Calculated properties

[r²SCAN with HSE06 band edges] alpha-Si3N4 (P31c), interstitial P (remark: a lower state may be missing; the host's gap may be too narrow): (2+/+) CTL above the VBM = 2.00 eV, (2+/+) CTL below the CBM = 4.13 eV, (+/0) CTL above the VBM = 2.54 eV, (+/0) CTL below the CBM = 3.59 eV, (0/−) CTL above the VBM = 3.52 eV, (0/−) CTL below the CBM = 2.61 eV
[r²SCAN-D4//rev-vdW-DF2] solid Si3NH9 (SMILES [SiH3]N([SiH3])[SiH3]), molecular crystal, space group P-1, 2 formula units per primitive cell (remark: the same calculation in rev-vdW-DF2 missed its lab check on differences between like compounds; melting and decomposition are ignored): common logarithm of the equilibrium vapor pressure in Pa at -100 °C = 0.5, common logarithm of the equilibrium vapor pressure in Pa at -50 °C = 3.8, common logarithm of the equilibrium vapor pressure in Pa at 0 °C = 5.8, common logarithm of the equilibrium vapor pressure in Pa at 25 °C = 6.6, sublimation temperature at 1 Torr vapor pressure = 195 K
[HSE06 on r²SCAN geometries] amorphous In-Ga-Zn oxide (In:Ga:Zn = 4:2:3), O atom (bonded to 1 In, 1 Ga and 1 Zn; 3.96 Å from the defect) at an O vacancy (charge 0; the missing O was bonded to 1 In, 1 Ga and 1 Zn; nearest metals Ga at 1.5 Å, Zn at 1.6 Å, In at 2.1 Å, In at 3.2 Å and In at 3.4 Å) (remark: such values missed their lab check; a learned potential made the glass): ¹⁷O NMR quadrupolar coupling parameter C_Q = 5.76 MHz
[optB86b-vdW] an antiparallel bilayer of SnS2 in AbC CbA stacking, at -2% biaxial strain, sites lettered from the bottom, anions in capitals (remark: not checked against measurements; sensitive to the choice of valence shells): total energy minus that of the AbC AcB-stacked structure = 74.51 meV per unit cell, d_int (distance between the layers' facing atomic planes) = 3.673 Å